{"compound": "Lu2MnHf2N5", "space_group": "C2/m", "method": "r2SCAN meta-GGA", "largest atomic moment [μB]": 4.02, "magnetisation [T]": 0.00, "size of the spin polarisation at Fermi level [%]": 0.00, "lead of parallel spins over the best other order [meV per magnetic atom]": -20}
{"compound": "AuPt5", "space_group": "Pmmn", "method": "r2SCAN meta-GGA", "remark": "the magnetic order is undecided", "largest atomic moment [μB]": 0.23, "magnetisation [T]": 0.12, "size of the spin polarisation at Fermi level [%]": 13, "lead of parallel spins over the best other order [meV per magnetic atom]": 0.0}
{"compound": "KNi2Al2Ge2SbO12", "space_group": "P-1", "method": "r2SCAN+U", "largest atomic moment [μB]": 1.70, "magnetisation [T]": 0.00, "lead of parallel spins over the best other order [meV per magnetic atom]": -2}
{"compound": "Y7NiPd2H", "space_group": "Cmc21", "method": "r2SCAN meta-GGA", "largest atomic moment [μB]": 0.14, "magnetisation [T]": 0.14, "size of the spin polarisation at Fermi level [%]": 20}
{"compound": "Mo14V14O76Te", "space_group": "P1", "method": "r2SCAN+rVV10", "remark": "the magnetic order is undecided", "largest atomic moment [μB]": 0.65, "magnetisation [T]": 0.05}
{"compound": "FeRh3Zn2", "space_group": "P-3m1", "method": "r2SCAN meta-GGA", "largest atomic moment [μB]": 3.44, "magnetisation [T]": 0.00, "size of the spin polarisation at Fermi level [%]": 0.00, "lead of parallel spins over the best other order [meV per magnetic atom]": -43}
{"compound": "Ta21AlCu8Se43", "space_group": "P3", "method": "r2SCAN+D4", "largest atomic moment [μB]": 0.21, "magnetisation [T]": 0.00, "size of the spin polarisation at Fermi level [%]": 0.00, "lead of parallel spins over the best other order [meV per magnetic atom]": -7}
{"compound": "MoV4TiO9", "space_group": "P-1", "method": "HSE06 hybrid DFT", "largest atomic moment [μB]": 1.96, "magnetisation [T]": 0.00}
{"compound": "TlNi2GeO3(AsO4)", "space_group": "R-3", "method": "r2SCAN+U+rVV10", "largest atomic moment [μB]": 1.72, "magnetisation [T]": 0.00, "lead of parallel spins over the best other order [meV per magnetic atom]": -2.6}
{"compound": "GaMnFe2", "space_group": "P4/mmm", "method": "r2SCAN meta-GGA", "largest atomic moment [μB]": 3.16, "magnetisation [T]": 1.88, "size of the spin polarisation at Fermi level [%]": 68, "lead of parallel spins over the best other order [meV per magnetic atom]": 29}
{"compound": "clinoferrosilite (FeSiO3)", "method": "r2SCAN meta-GGA", "largest atomic moment [μB]": 3.47, "magnetisation [T]": 0.00, "lead of parallel spins over the best other order [meV per magnetic atom]": -2}
{"compound": "CaTi4O8", "space_group": "P-1", "method": "r2SCAN+U+rVV10", "largest atomic moment [μB]": 0.64, "magnetisation [T]": 0.00, "lead of parallel spins over the best other order [meV per magnetic atom]": -3}
{"compound": "Ti2Nb4N3Cl4F2", "space_group": "C2/m", "method": "r2SCAN+D4", "remark": "the magnetic order is undecided", "largest atomic moment [μB]": 0.24, "magnetisation [T]": 0.05, "size of the spin polarisation at Fermi level [%]": 18, "lead of parallel spins over the best other order [meV per magnetic atom]": 0.0}
{"compound": "Fe2HfSi2", "space_group": "I4/mmm", "method": "r2SCAN meta-GGA", "largest atomic moment [μB]": 2.51, "magnetisation [T]": 0.00, "size of the spin polarisation at Fermi level [%]": 0.00, "lead of parallel spins over the best other order [meV per magnetic atom]": -17}
{"compound": "TmV17B36", "space_group": "Pmmm", "method": "r2SCAN meta-GGA", "remark": "4f moments left out; the magnetic order is undecided", "largest atomic moment [μB]": 1.11, "magnetisation [T]": 0.03, "size of the spin polarisation at Fermi level [%]": 5}
{"compound": "PtMn4B4", "space_group": "Immm", "method": "r2SCAN meta-GGA", "largest atomic moment [μB]": 3.07, "magnetisation [T]": 0.00, "size of the spin polarisation at Fermi level [%]": 0.00, "lead of parallel spins over the best other order [meV per magnetic atom]": -55}
{"compound": "Fe2O13N4", "space_group": "C2", "method": "r2SCAN+U+rVV10", "largest atomic moment [μB]": 3.68, "magnetisation [T]": 0.00, "lead of parallel spins over the best other order [meV per magnetic atom]": -21}
{"compound": "PbO2", "space_group": "Pm", "method": "r2SCAN meta-GGA", "remark": "the magnetic order is undecided", "largest atomic moment [μB]": 0.12, "magnetisation [T]": 0.00, "size of the spin polarisation at Fermi level [%]": 81}
{"compound": "AlVSiO5", "space_group": "Pnma", "method": "HSE06 hybrid DFT", "largest atomic moment [μB]": 1.52, "magnetisation [T]": 0.00, "lead of parallel spins over the best other order [meV per magnetic atom]": -26}
{"compound": "Cu5Ta4O12", "space_group": "C2/m", "method": "r2SCAN meta-GGA", "remark": "the magnetic order is undecided", "largest atomic moment [μB]": 0.11, "magnetisation [T]": 0.04, "size of the spin polarisation at Fermi level [%]": 44}
{"compound": "MnCoSb", "space_group": "P4/nmm", "method": "r2SCAN meta-GGA", "largest atomic moment [μB]": 3.81, "magnetisation [T]": 1.18, "size of the spin polarisation at Fermi level [%]": 36, "lead of parallel spins over the best other order [meV per magnetic atom]": 7.8, "expt.": "MnCoSb (Fm-3m superstructure of C1b): saturation moment per atom 1.27 μB (stoichiometric bulk sample)"}
{"compound": "Cu4EuSrO8", "space_group": "I-4m2", "method": "HSE06 hybrid DFT", "largest atomic moment [μB]": 5.97, "magnetisation [T]": 0.44}
{"compound": "RuNi13O14", "space_group": "R-3", "method": "r2SCAN+U", "largest atomic moment [μB]": 1.66, "magnetisation [T]": 0.09, "lead of parallel spins over the best other order [meV per magnetic atom]": -97}
{"compound": "Co7PtAs16O48", "space_group": "C2/m", "method": "r2SCAN+U", "remark": "the magnetic order is undecided", "largest atomic moment [μB]": 2.67, "magnetisation [T]": 0.05, "lead of parallel spins over the best other order [meV per magnetic atom]": -5}
{"compound": "In15CuO24", "space_group": "R-3", "method": "r2SCAN meta-GGA", "remark": "the magnetic order is undecided", "largest atomic moment [μB]": 1.01, "magnetisation [T]": 0.05, "lead of parallel spins over the best other order [meV per magnetic atom]": 0.0}
{"compound": "ZrVZn4", "space_group": "F-43m", "method": "r2SCAN meta-GGA", "largest atomic moment [μB]": 2.53, "magnetisation [T]": 0.36, "size of the spin polarisation at Fermi level [%]": 33, "lead of parallel spins over the best other order [meV per magnetic atom]": 27}
{"compound": "Mo4IrSc3O16", "space_group": "Immm", "method": "r2SCAN+U", "largest atomic moment [μB]": 0.59, "magnetisation [T]": 0.00, "lead of parallel spins over the best other order [meV per magnetic atom]": -6.9}
{"compound": "MoHg7Mg7LiSe8S8", "space_group": "Pm", "method": "r2SCAN+rVV10", "largest atomic moment [μB]": 1.76, "magnetisation [T]": 0.00, "lead of parallel spins over the best other order [meV per magnetic atom]": -8}
{"compound": "Tl2GdCa", "space_group": "Amm2", "method": "r2SCAN meta-GGA", "largest atomic moment [μB]": 7.28, "magnetisation [T]": 0.00, "size of the spin polarisation at Fermi level [%]": 0.00, "lead of parallel spins over the best other order [meV per magnetic atom]": -9}
{"compound": "KTi9Sn2Bi3", "space_group": "C2/m", "method": "r2SCAN+rVV10", "largest atomic moment [μB]": 0.94, "magnetisation [T]": 0.00, "size of the spin polarisation at Fermi level [%]": 0.00}
{"compound": "GaCo3Sc2", "space_group": "R-3m", "method": "r2SCAN meta-GGA", "remark": "the magnetic order is undecided", "largest atomic moment [μB]": 1.66, "magnetisation [T]": 0.50, "size of the spin polarisation at Fermi level [%]": 29, "lead of parallel spins over the best other order [meV per magnetic atom]": 1}
{"compound": "MnMg7O8", "space_group": "Fm-3m", "method": "r2SCAN+U", "largest atomic moment [μB]": 4.21, "magnetisation [T]": 0.00, "lead of parallel spins over the best other order [meV per magnetic atom]": -2}